Formula & Symmetry & System & Method & Remark & Result \\
\hline
gallium arsenide & F-43m & interstitial Ni at the As core of the 60° perfect dislocation, Burgers vector 1/2⟨110⟩, line along ⟨110⟩, glide plane (111), core structure: glide set, with a 5/7 ring and a single period, one defect per 16.0 Å of line & HSE06 on r²SCAN geometries & the same calculation in r2SCAN missed its lab check in Si & dislocation binding energy of the defect with charge 0, positive if attractive 1.17 eV; dislocation binding energy of the defect with charge +1, positive if attractive 1.24 eV \\
silicon & Fd-3m & interstitial Au at the perfect 60° dislocation, Burgers vector 1/2⟨110⟩, line along ⟨110⟩, glide plane (111), core structure: glide set, with a 5/7 ring and its core atoms paired along the line, one defect per 15.4 Å of line & r2SCAN & this method missed its lab check; the clean dislocation would itself be charged & dislocation binding energy of the defect with charge +1, positive if attractive 1.91 eV \\
AlAs & F-43m & S on As's site at the Al core of the 30° Shockley partial, Burgers vector 1/6⟨112⟩, line along ⟨110⟩, glide plane (111), core structure: glide set, with its core atoms paired along the line, one defect per 16.1 Å of line & dielectric-dependent r²SCAN hybrid on r²SCAN geometries & the same calculation in r2SCAN missed its lab check in Si; includes the potential of a charged line, which depends on the cell & dislocation binding energy of the defect with charge +1, positive if attractive 0.55 eV \\
GaN & P63mc & Y on Ga's site at the threading edge (a-type) dislocation, Burgers vector 1/3⟨11-20⟩, line along [0001], glide plane (1-100), core structure: 8 ring, one defect per 10.4 Å of line & dielectric-dependent r²SCAN hybrid on r²SCAN geometries & the same calculation in r2SCAN missed its lab check in Si; the clean core has a lower form, which was corrected for; the core shifts or is rebuilt, so it depends on the defects' spacing & dislocation binding energy of the defect with charge 0, positive if attractive 3.04 eV \\
Ge & Fd-3m & Te on Ge's site at the 90° Shockley partial, Burgers vector 1/6⟨112⟩, line along ⟨110⟩, glide plane (111), core structure: glide set, with the double-period reconstruction, one defect per 16.1 Å of line & r2SCAN & this method missed its lab check in Si & dislocation binding energy for a Fermi level 0.02 eV above the valence band maximum, positive if attractive 0.64 eV; dislocation binding energy for a Fermi level 0.24 eV above the valence band maximum, positive if attractive 0.89 eV \\
silicon carbide & F-43m & Ti substituting for Si at the C core of a 90° Shockley partial, Burgers vector 1/6⟨112⟩, line along ⟨110⟩, glide plane (111), core structure: glide set, with the double-period reconstruction, one defect per 12.3 Å of line & HSE06 on r²SCAN geometries & the same calculation in r2SCAN missed its lab check in Si & dislocation binding energy for a Fermi level 0.55 eV above the valence band maximum, positive if attractive 0.84 eV; dislocation binding energy for a Fermi level 2.23 eV above the valence band maximum, positive if attractive 0.84 eV \\
aluminum phosphide & F-43m & Zn_i at the P-terminated core of the 30° Shockley partial, Burgers vector 1/6⟨112⟩, line along ⟨110⟩, glide plane (111), core structure: glide set, with its core atoms paired along the line, one defect per 15.5 Å of line & HSE06 on r²SCAN geometries & the same calculation in r2SCAN missed its lab check in Si & dislocation binding energy with the Fermi level at the middle of the band gap, positive if attractive, defect charge +2 in the bulk and 0 at the dislocation core 1.89 eV; dislocation binding energy of the defect with charge 0, positive if attractive 3.17 eV \\
GaSb & F-43m & Fe on Ga's site at the Sb core of the 30° Shockley partial, Burgers vector 1/6⟨112⟩, line along ⟨110⟩, glide plane (111), core structure: glide set, with its core atoms paired along the line, one defect per 17.3 Å of line & dielectric-dependent r²SCAN hybrid on r²SCAN geometries & the same calculation in r2SCAN missed its lab check in Si; includes the potential of a charged line, which depends on the cell; an electronic state is unsure & dislocation binding energy of the defect with charge -1, positive if attractive 0.46 eV \\
gold & Fm-3m & substitutional Ge on the Au site at the 1/2⟨110⟩ 60° dislocation, slip vector 1/2⟨110⟩ on (111), line sense along ⟨110⟩, one defect per 8.7 Å of dislocation length & RPBE on PBEsol geometries & the same calculation in r2SCAN missed its lab check in other metals & segregation energy to the dislocation, sign chosen so that positive means attraction 0.06 eV \\
carbon & Fd-3m & C vacancy at the 30° Shockley partial dislocation, Burgers vector 1/6⟨112⟩, line along ⟨110⟩, glide plane (111), core structure: glide set, with its core atoms paired along the line, one defect per 10.1 Å of line & r2SCAN & this method missed its lab check in Si & dislocation binding energy of the defect with charge -1, positive if attractive 2.23 eV; dislocation binding energy of the defect with charge +1, positive if attractive 2.41 eV; dislocation binding energy of the defect with charge 0, positive if attractive 2.40 eV; dislocation binding energy of the defect with charge -2, positive if attractive 2.91 eV \\
Ag & Fm-3m & Cr on Ag's site at the 1/2⟨110⟩ edge dislocation, Burgers vector 1/2⟨110⟩, line along ⟨112⟩, glide plane (111), one defect per 9.9 Å of line & r²SCAN on PBEsol geometries & this method missed its lab check; only the best place tried, as it's hardly bound or is repelled & segregation energy to the dislocation, sign chosen so that positive means attraction -0.01 eV \\
tungsten & Im-3m & substitutional Mn on the W site at the 1/2⟨111⟩ 71° mixed dislocation, slip vector 1/2⟨111⟩ on (110), line sense along ⟨111⟩, one defect per 8.2 Å of dislocation length & PBEsol & the same calculation in r2SCAN missed its lab check & segregation energy to the dislocation, sign chosen so that positive means attraction 1.33 eV \\
gallium phosphide & F-43m & substitutional Te on the P site at the Ga core of the Lomer edge dislocation, Burgers vector 1/2⟨110⟩, line along ⟨110⟩, glide plane (001), core structure: 5/7 ring, one defect per 15.4 Å of line & r2SCAN & this method missed its lab check in Si; includes the potential of a charged line, which depends on the cell; the crystal between the cell's cores is strongly sheared & dislocation binding energy of the defect with charge +1, positive if attractive 1.30 eV \\
niobium & Im-3m & substitutional V (Nb site) at the 1/2⟨111⟩ dislocation of screw character, b = 1/2⟨111⟩, line direction ⟨111⟩, defect spacing of 8.5 Å along the line & r²SCAN on PBEsol geometries & this method missed its lab check in other metals; relaxed with another moment than this method's & segregation energy to the dislocation, sign chosen so that positive means attraction -0.02 eV \\
boron nitride & F-43m & substitutional V on the B site at a perfect screw dislocation, 1/2⟨110⟩ Burgers vector, ⟨110⟩ line direction, most stable core configuration found, defect spacing 10.2 Å along the line & HSE06 on r²SCAN geometries & the same calculation in r2SCAN missed its lab check in Si & dislocation binding energy for a Fermi level 1.71 eV above the valence band maximum, positive if attractive 2.22 eV; dislocation binding energy for a Fermi level 4.51 eV above the valence band maximum, positive if attractive 2.95 eV \\